Relaxed structures from a DFT study of RuSi (Pm-3m); in biaxial tension in (111)

They can include metastable forms, forms that only their symmetry keeps from distorting, and reference structures, such as a clean host or a free molecule. Many lattices were held, and may come from another functional.

The crystal (RuSi), relaxed in r2SCAN with its biaxial tensile strain held at 0.8% and its other strains free:
{"group": "R-3m", "cell": {"a": 4.153, "c": 4.998}, "sites": [["Ru", "3a", 0, 0, 0], ["Si", "3b", 0, 0, 0.5]]}

The crystal (RuSi), relaxed in r2SCAN with its biaxial tensile strain held at 2% and its other strains free:
{"group": "R-3m", "cell": {"a": 4.202, "c": 4.939}, "sites": [["Ru", "3a", 0, 0, 0], ["Si", "3b", 0, 0, 0.5]]}

The crystal (RuSi), relaxed in r2SCAN with its biaxial tensile strain held at 4% and its other strains free:
{"group": "R-3m", "cell": {"a": 4.285, "c": 4.865}, "sites": [["Ru", "3a", 0, 0, 0], ["Si", "3b", 0, 0, 0.5]]}

The crystal (RuSi), relaxed in r2SCAN with its biaxial tensile strain held at 6% and its other strains free:
{"group": "R-3m", "cell": {"a": 4.367, "c": 4.812}, "sites": [["Ru", "3a", 0, 0, 0], ["Si", "3b", 0, 0, 0.5]]}

The crystal (RuSi), relaxed in r2SCAN with its biaxial tensile strain held at 8% and its other strains free:
{"group": "R-3m", "cell": {"a": 4.449, "c": 4.77}, "sites": [["Ru", "3a", 0, 0, 0], ["Si", "3b", 0, 0, 0.5]]}

The crystal (RuSi), relaxed in r2SCAN with its biaxial tensile strain held at 10% and its other strains free:
{"group": "R-3m", "cell": {"a": 4.532, "c": 4.738}, "sites": [["Ru", "3a", 0, 0, 0], ["Si", "3b", 0, 0, 0.5]]}

The crystal (RuSi), relaxed in r2SCAN with its biaxial tensile strain held at 12% and its other strains free:
{"group": "R-3m", "cell": {"a": 4.614, "c": 4.711}, "sites": [["Ru", "3a", 0, 0, 0], ["Si", "3b", 0, 0, 0.5]]}

The crystal (RuSi), relaxed in r2SCAN with its biaxial tensile strain held at 14% and its other strains free:
{"group": "R-3m", "cell": {"a": 4.697, "c": 4.691}, "sites": [["Ru", "3a", 0, 0, 0], ["Si", "3b", 0, 0, 0.5]]}

The crystal (RuSi), relaxed in r2SCAN with its biaxial tensile strain held at 16% and its other strains free:
{"group": "R-3m", "cell": {"a": 4.779, "c": 4.671}, "sites": [["Ru", "3a", 0, 0, 0], ["Si", "3b", 0, 0, 0.5]]}

The crystal (RuSi), relaxed in r2SCAN with its biaxial tensile strain held at 18% and its other strains free:
{"group": "R-3m", "cell": {"a": 4.861, "c": 4.655}, "sites": [["Ru", "3a", 0, 0, 0], ["Si", "3b", 0, 0, 0.5]]}

The crystal (RuSi), relaxed in r2SCAN with its biaxial tensile strain held at 22% and its other strains free:
{"group": "R-3m", "cell": {"a": 5.026, "c": 4.628}, "sites": [["Ru", "3a", 0, 0, 0], ["Si", "3b", 0, 0, 0.5]]}

The crystal (RuSi), relaxed in r2SCAN with its biaxial tensile strain held at 24% and its other strains free:
{"group": "R-3m", "cell": {"a": 5.109, "c": 4.617}, "sites": [["Ru", "3a", 0, 0, 0], ["Si", "3b", 0, 0, 0.5]]}

The crystal (RuSi), relaxed in r2SCAN with its biaxial tensile strain held at 26% and its other strains free:
{"group": "R-3m", "cell": {"a": 5.191, "c": 4.607}, "sites": [["Ru", "3a", 0, 0, 0], ["Si", "3b", 0, 0, 0.5]]}

The crystal (RuSi), relaxed in r2SCAN with its biaxial tensile strain held at 20% and its other strains free:
{"group": "R-3m", "cell": {"a": 4.944, "c": 4.64}, "sites": [["Ru", "3a", 0, 0, 0], ["Si", "3b", 0, 0, 0.5]]}

The crystal (RuSi), relaxed in PBEsol with its biaxial tensile strain held at 0.8% and its other strains free:
{"group": "R-3m", "cell": {"a": 4.15, "c": 4.996}, "sites": [["Ru", "3a", 0, 0, 0], ["Si", "3b", 0, 0, 0.5]]}

The crystal (RuSi), relaxed in PBEsol with its biaxial tensile strain held at 2% and its other strains free:
{"group": "R-3m", "cell": {"a": 4.199, "c": 4.937}, "sites": [["Ru", "3a", 0, 0, 0], ["Si", "3b", 0, 0, 0.5]]}

The crystal (RuSi), relaxed in PBEsol with its biaxial tensile strain held at 4% and its other strains free:
{"group": "R-3m", "cell": {"a": 4.281, "c": 4.863}, "sites": [["Ru", "3a", 0, 0, 0], ["Si", "3b", 0, 0, 0.5]]}

The crystal (RuSi), relaxed in PBEsol with its biaxial tensile strain held at 6% and its other strains free:
{"group": "R-3m", "cell": {"a": 4.364, "c": 4.811}, "sites": [["Ru", "3a", 0, 0, 0], ["Si", "3b", 0, 0, 0.5]]}

The crystal (RuSi), relaxed in PBEsol with its biaxial tensile strain held at 8% and its other strains free:
{"group": "R-3m", "cell": {"a": 4.446, "c": 4.77}, "sites": [["Ru", "3a", 0, 0, 0], ["Si", "3b", 0, 0, 0.5]]}

The crystal (RuSi), relaxed in PBEsol with its biaxial tensile strain held at 10% and its other strains free:
{"group": "R-3m", "cell": {"a": 4.528, "c": 4.738}, "sites": [["Ru", "3a", 0, 0, 0], ["Si", "3b", 0, 0, 0.5]]}

The crystal (RuSi), relaxed in PBEsol with its biaxial tensile strain held at 12% and its other strains free:
{"group": "R-3m", "cell": {"a": 4.611, "c": 4.711}, "sites": [["Ru", "3a", 0, 0, 0], ["Si", "3b", 0, 0, 0.5]]}

The crystal (RuSi), relaxed in PBEsol with its biaxial tensile strain held at 14% and its other strains free:
{"group": "R-3m", "cell": {"a": 4.693, "c": 4.69}, "sites": [["Ru", "3a", 0, 0, 0], ["Si", "3b", 0, 0, 0.5]]}

The crystal (RuSi), relaxed in PBEsol with its biaxial tensile strain held at 16% and its other strains free:
{"group": "R-3m", "cell": {"a": 4.775, "c": 4.67}, "sites": [["Ru", "3a", 0, 0, 0], ["Si", "3b", 0, 0, 0.5]]}

The crystal (RuSi), relaxed in PBEsol with its biaxial tensile strain held at 18% and its other strains free:
{"group": "R-3m", "cell": {"a": 4.858, "c": 4.654}, "sites": [["Ru", "3a", 0, 0, 0], ["Si", "3b", 0, 0, 0.5]]}

The crystal (RuSi), relaxed in PBEsol with its biaxial tensile strain held at 22% and its other strains free:
{"group": "R-3m", "cell": {"a": 5.022, "c": 4.627}, "sites": [["Ru", "3a", 0, 0, 0], ["Si", "3b", 0, 0, 0.5]]}

The crystal (RuSi), relaxed in PBEsol with its biaxial tensile strain held at 24% and its other strains free:
{"group": "R-3m", "cell": {"a": 5.105, "c": 4.615}, "sites": [["Ru", "3a", 0, 0, 0], ["Si", "3b", 0, 0, 0.5]]}

The crystal (RuSi), relaxed in PBEsol with its biaxial tensile strain held at 26% and its other strains free:
{"group": "R-3m", "cell": {"a": 5.187, "c": 4.605}, "sites": [["Ru", "3a", 0, 0, 0], ["Si", "3b", 0, 0, 0.5]]}

The crystal (RuSi), relaxed in PBEsol with its biaxial tensile strain held at 20% and its other strains free:
{"group": "R-3m", "cell": {"a": 4.94, "c": 4.639}, "sites": [["Ru", "3a", 0, 0, 0], ["Si", "3b", 0, 0, 0.5]]}

The crystal (RuSi), relaxed in RPBE with its biaxial tensile strain held at 0.8% and its other strains free:
{"group": "R-3m", "cell": {"a": 4.203, "c": 5.058}, "sites": [["Ru", "3a", 0, 0, 0], ["Si", "3b", 0, 0, 0.5]]}

The crystal (RuSi), relaxed in RPBE with its biaxial tensile strain held at 2% and its other strains free:
{"group": "R-3m", "cell": {"a": 4.253, "c": 4.996}, "sites": [["Ru", "3a", 0, 0, 0], ["Si", "3b", 0, 0, 0.5]]}

The crystal (RuSi), relaxed in RPBE with its biaxial tensile strain held at 4% and its other strains free:
{"group": "R-3m", "cell": {"a": 4.336, "c": 4.919}, "sites": [["Ru", "3a", 0, 0, 0], ["Si", "3b", 0, 0, 0.5]]}

The crystal (RuSi), relaxed in RPBE with its biaxial tensile strain held at 6% and its other strains free:
{"group": "R-3m", "cell": {"a": 4.42, "c": 4.865}, "sites": [["Ru", "3a", 0, 0, 0], ["Si", "3b", 0, 0, 0.5]]}

The crystal (RuSi), relaxed in RPBE with its biaxial tensile strain held at 8% and its other strains free:
{"group": "R-3m", "cell": {"a": 4.503, "c": 4.823}, "sites": [["Ru", "3a", 0, 0, 0], ["Si", "3b", 0, 0, 0.5]]}

The crystal (RuSi), relaxed in RPBE with its biaxial tensile strain held at 10% and its other strains free:
{"group": "R-3m", "cell": {"a": 4.587, "c": 4.791}, "sites": [["Ru", "3a", 0, 0, 0], ["Si", "3b", 0, 0, 0.5]]}

The crystal (RuSi), relaxed in RPBE with its biaxial tensile strain held at 12% and its other strains free:
{"group": "R-3m", "cell": {"a": 4.67, "c": 4.765}, "sites": [["Ru", "3a", 0, 0, 0], ["Si", "3b", 0, 0, 0.5]]}

The crystal (RuSi), relaxed in RPBE with its biaxial tensile strain held at 14% and its other strains free:
{"group": "R-3m", "cell": {"a": 4.753, "c": 4.744}, "sites": [["Ru", "3a", 0, 0, 0], ["Si", "3b", 0, 0, 0.5]]}

The crystal (RuSi), relaxed in RPBE with its biaxial tensile strain held at 16% and its other strains free:
{"group": "R-3m", "cell": {"a": 4.837, "c": 4.725}, "sites": [["Ru", "3a", 0, 0, 0], ["Si", "3b", 0, 0, 0.5]]}

The crystal (RuSi), relaxed in RPBE with its biaxial tensile strain held at 18% and its other strains free:
{"group": "R-3m", "cell": {"a": 4.92, "c": 4.708}, "sites": [["Ru", "3a", 0, 0, 0], ["Si", "3b", 0, 0, 0.5]]}

The crystal (RuSi), relaxed in RPBE with its biaxial tensile strain held at 22% and its other strains free:
{"group": "R-3m", "cell": {"a": 5.087, "c": 4.682}, "sites": [["Ru", "3a", 0, 0, 0], ["Si", "3b", 0, 0, 0.5]]}

The crystal (RuSi), relaxed in RPBE with its biaxial tensile strain held at 24% and its other strains free:
{"group": "R-3m", "cell": {"a": 5.17, "c": 4.671}, "sites": [["Ru", "3a", 0, 0, 0], ["Si", "3b", 0, 0, 0.5]]}

The crystal (RuSi), relaxed in RPBE with its biaxial tensile strain held at 26% and its other strains free:
{"group": "R-3m", "cell": {"a": 5.254, "c": 4.661}, "sites": [["Ru", "3a", 0, 0, 0], ["Si", "3b", 0, 0, 0.5]]}

The crystal (RuSi), relaxed in RPBE with its biaxial tensile strain held at 20% and its other strains free:
{"group": "R-3m", "cell": {"a": 5.004, "c": 4.694}, "sites": [["Ru", "3a", 0, 0, 0], ["Si", "3b", 0, 0, 0.5]]}
